Simulation summary

formula	system	method	remark	result
Al(CH3)2Cl* → Al(CH3)2* + Cl* step on NiAl(110) with Al/Ni termination and a dmap precoverage of 2.4 nm⁻²	1.64 nm² cell, dmap: 1-dimethylamino-2-propoxide	harmonic transition-state theory on optB88-vdW//rev-vdW-DF2	the same calculation in rev-vdW-DF2 missed its lab check on clean surfaces' barriers; the layer has a lower arrangement that the search missed; may be too fast, as any rise to the separated fragments isn't counted	log10 of the rate constant of the forward reaction in s⁻¹ at 200 °C 9.8; log10 of the rate constant of the forward reaction in s⁻¹ at 300 °C 10.3; log10 of the rate constant of the forward reaction in s⁻¹ at 400 °C 10.7
TiSi2(111) surface reaction SiH3CH3* → SiH2CH3* + H* (C54 structure, Si-terminated slab, 8.8 at./nm² of preadsorbed Br)	supercell area of 1.36 nm²	harmonic transition-state theory on RPBE//rev-vdW-DF2	the surface itself rearranges; an adsorbed state may be short-lived; the layer has a lower arrangement that the search missed; the search may have missed a lower arrangement of the layer; may include a further rebuilding of the surface; the layer is metastable; the reactant is unbound in this method, so this means little	log10 of the rate constant of the forward reaction in s⁻¹ at 200 °C -6.7; log10 of the rate constant of the forward reaction in s⁻¹ at 300 °C -3.7; log10 of the rate constant of the forward reaction in s⁻¹ at 400 °C -1.5
the reaction Ir(CH2CHCH2)3* → Ir(CH2CHCH2)2(CH2CHCH)* + H* on Ir(211) precovered with 5.5 H per nm²	1.82 nm² cell	harmonic transition-state theory on r²SCAN+rVV10//rev-vdW-DF2	the same calculation in rev-vdW-DF2 missed its lab check on clean surfaces' barriers; the barrier may be too high, as the path starts above the reactants' lowest state; may be too fast, as any rise to the separated fragments isn't counted	log10 of the rate constant of the forward reaction in s⁻¹ at 200 °C 6.6; log10 of the rate constant of the forward reaction in s⁻¹ at 300 °C 7.8; log10 of the rate constant of the forward reaction in s⁻¹ at 400 °C 8.6
elementary step Co(CH2CHCH2)(CO)3* → Co(CO)3* + CH2CHCH2* on CoSi(100) (Co/Si termination) precovered with 15.4 H per nm²	supercell area of 1.56 nm²	harmonic transition-state theory on optB88-vdW//rev-vdW-DF2	the same calculation in rev-vdW-DF2 missed its lab check on clean surfaces' barriers; an adsorbed state may be short-lived; DFT didn't follow the whole path; may be too fast, as any rise to the separated fragments isn't counted	log10 of the rate constant of the forward reaction in s⁻¹ at 200 °C 5.9; log10 of the rate constant of the forward reaction in s⁻¹ at 300 °C 7.3; log10 of the rate constant of the forward reaction in s⁻¹ at 400 °C 8.2
reaction Mo(CH2CHCH2)Cp(CO)2* + O* → Mo(CH2CHCH)Cp(CO)2* + OH* on Mo(110) precovered with 4.6 O per nm²	supercell area of 1.75 nm²	harmonic transition-state theory on optB88-vdW//rev-vdW-DF2	the same calculation in rev-vdW-DF2 missed its lab check on clean surfaces' barriers; may be too fast, as any rise to the separated fragments isn't counted	common logarithm of the rate constant of the forward reaction in s⁻¹ per site, at 200 °C and unit coverages -3.3; common logarithm of the rate constant of the forward reaction in s⁻¹ per site, at 300 °C and unit coverages -0.5; common logarithm of the rate constant of the forward reaction in s⁻¹ per site, at 400 °C and unit coverages 1.5
reaction Ru(CH2CHCH2)2(cod)* → Ru(CH2CHCH2)(CH2CCH2)(cod)* + H* on Ru(0001) precovered with 7.5 NH per nm²	1.59 nm² cell, cod: 1,5-cyclooctadiene	harmonic transition-state theory on optB88-vdW//rev-vdW-DF2	the same calculation in rev-vdW-DF2 missed its lab check on clean surfaces' barriers; the layer has a lower arrangement that the search missed; may be too fast, as any rise to the separated fragments isn't counted	log10 of the rate constant of the forward reaction in s⁻¹ at 200 °C 4.9; log10 of the rate constant of the forward reaction in s⁻¹ at 300 °C 6.3; log10 of the rate constant of the forward reaction in s⁻¹ at 400 °C 7.3
the reaction H2O* → OH* + H* on Rh(111) precovered with 1.9 (EtCp) per nm²	1.57 nm² cell	harmonic transition-state theory on RPBE//rev-vdW-DF2	-	log10 of the rate constant of the forward reaction in s⁻¹ at 200 °C 2.1; log10 of the rate constant of the forward reaction in s⁻¹ at 300 °C 3.7; log10 of the rate constant of the forward reaction in s⁻¹ at 400 °C 4.8; 300 °C reverse rate constant per site at unit coverages, log10(k/s⁻¹) 7.4; log10(s_r) at 300 °C, with s_r the reactive sticking coefficient without blocking by the layer -10.0
elementary step SiH3Cl* → SiH2Cl* + H* on TaSi2(10-12) (Si termination) with N(CH3)2 pre-adsorbed at 3.9 per nm²	supercell area of 1.53 nm²	harmonic transition-state theory on r²SCAN+rVV10//rev-vdW-DF2	the same calculation in rev-vdW-DF2 missed its lab check on clean surfaces' barriers; a pose with a barely broken bond is lower; an adsorbed state may be short-lived; the saddle has no imaginary mode on a rigid slab; the layer rearranges into a higher form than its reference, and a lower one may exist	log10 of the rate constant of the forward reaction in s⁻¹ at 200 °C 9.7; log10 of the rate constant of the forward reaction in s⁻¹ at 300 °C 9.9; log10 of the rate constant of the forward reaction in s⁻¹ at 400 °C 10.0
dissociation of adsorbed SiCl3F into adsorbed SiCl3 and F on Ni/Si-terminated NiSi(010) (b < a < c setting)	-	harmonic transition-state theory on rev-vdW-DF2	this method missed its lab check on barriers; only an estimate, as no saddle converged	log10 of the rate constant of the forward reaction in s⁻¹ at 200 °C 8.6; log10 of the rate constant of the forward reaction in s⁻¹ at 300 °C 9.2; log10 of the rate constant of the forward reaction in s⁻¹ at 400 °C 9.6; 300 °C reverse rate constant per site at unit coverages, log10(k/s⁻¹) 0.3; log10 of the reactive sticking probability at 300 °C -4.0
Al(C2H5)Br2* → AlBr2* + C2H5* step on Al-terminated D0₂₃ ZrAl3(110)	-	harmonic transition-state theory on RPBE//rev-vdW-DF2	the saddle is mainly another motion than the bond's breaking	log10 of the rate constant of the forward reaction in s⁻¹ at 200 °C 8.4; log10 of the rate constant of the forward reaction in s⁻¹ at 300 °C 9.1; log10 of the rate constant of the forward reaction in s⁻¹ at 400 °C 9.6; 300 °C reverse rate constant per site at unit coverages, log10(k/s⁻¹) 9.4; log10 of the reactive sticking probability at 300 °C -0.1
reaction Hf(CH3O)(MeCp)2N* → Hf(CH3O)(MeCp)2* + N* on Hf/N-terminated HfN(100)	-	harmonic transition-state theory on RPBE//rev-vdW-DF2	-	log10 of the rate constant of the forward reaction in s⁻¹ at 200 °C -18.2; log10 of the rate constant of the forward reaction in s⁻¹ at 300 °C -12.8; log10 of the rate constant of the forward reaction in s⁻¹ at 400 °C -8.9; 300 °C reverse rate constant per site at unit coverages, log10(k/s⁻¹) 10.1
reaction Al(Me-amd)(CH3)2* → Al(Me-amd)(CH3)* + CH3* on Al-terminated Ni2Al3(10-11)	Me-amd: N,N'-dimethylacetamidinate	harmonic transition-state theory on r²SCAN+rVV10//rev-vdW-DF2	the same calculation in rev-vdW-DF2 missed its lab check on barriers	log10 of the rate constant of the forward reaction in s⁻¹ at 200 °C 7.3; log10 of the rate constant of the forward reaction in s⁻¹ at 300 °C 8.2; log10 of the rate constant of the forward reaction in s⁻¹ at 400 °C 8.9; 300 °C reverse rate constant per site at unit coverages, log10(k/s⁻¹) 1.3; log10 of the reactive sticking probability at 300 °C 0.0
the reaction Al(CH3)2Cl* → Al(CH3)2* + Cl* on Al-terminated θ-CuAl2(001) precovered with 6.8 I per nm²	1.46 nm² cell	harmonic transition-state theory on RPBE//rev-vdW-DF2	the saddle has no imaginary mode on a rigid slab; the surface itself rearranges; may be too fast, as any rise to the separated fragments isn't counted	log10 of the rate constant of the forward reaction in s⁻¹ at 200 °C -3.6; log10 of the rate constant of the forward reaction in s⁻¹ at 300 °C -1.0; log10 of the rate constant of the forward reaction in s⁻¹ at 400 °C 0.9
CH2C(C)NCCHN(ads) → CHC(C)NCCHN(ads) + H(ads) on CoSi2(110) with mixed Co/Si termination	-	harmonic transition-state theory on RPBE//rev-vdW-DF2	-	log10 of the rate constant of the forward reaction in s⁻¹ at 200 °C 7.6; log10 of the rate constant of the forward reaction in s⁻¹ at 300 °C 8.6; log10 of the rate constant of the forward reaction in s⁻¹ at 400 °C 9.3; 300 °C reverse rate constant per site at unit coverages, log10(k/s⁻¹) 9.8
AlClF(ads) → AlCl(ads) + F(ads) on RuAl(110) with mixed Al/Ru termination	-	harmonic transition-state theory on optB88-vdW//rev-vdW-DF2	the same calculation in rev-vdW-DF2 missed its lab check on barriers	log10 of the rate constant of the forward reaction in s⁻¹ at 200 °C 6.7; log10 of the rate constant of the forward reaction in s⁻¹ at 300 °C 7.8; log10 of the rate constant of the forward reaction in s⁻¹ at 400 °C 8.5; 300 °C reverse rate constant per site at unit coverages, log10(k/s⁻¹) 12.5
reaction AlCpI2* → AlCpI* + I* on Al/Ir-terminated IrAl(110)	-	harmonic transition-state theory on optB88-vdW//rev-vdW-DF2	the same calculation in rev-vdW-DF2 missed its lab check on barriers; an adsorbate's ring lies on the surface, and has nearly left its metal; no saddle was found on the path	log10 of the rate constant of the forward reaction in s⁻¹ at 200 °C 10.2; log10 of the rate constant of the forward reaction in s⁻¹ at 300 °C 10.9; log10 of the rate constant of the forward reaction in s⁻¹ at 400 °C 11.3; 300 °C reverse rate constant per site at unit coverages, log10(k/s⁻¹) 7.7
reaction SiH4* → SiH3* + H* on Si-terminated MnP-type RhSi(011) (axes b < a < c) precovered with 4.4 PF3 per nm²	supercell area of 1.58 nm²	harmonic transition-state theory on r²SCAN+rVV10//rev-vdW-DF2	the same calculation in rev-vdW-DF2 missed its lab check on clean surfaces' barriers; an adsorbed state may be short-lived; it may split as it lands; no saddle was found on the path	log10 of the rate constant of the forward reaction in s⁻¹ at 200 °C 12.6; log10 of the rate constant of the forward reaction in s⁻¹ at 300 °C 12.4; log10 of the rate constant of the forward reaction in s⁻¹ at 400 °C 12.3